Computed values

PET-MAD-S 1.6 (machine-learned potential) gives a (001)-oriented tetragonal Pd₄Se surface in No. 114 (film 11.3 angstroms in thickness) a surface energy σ of 1.31 J m-2.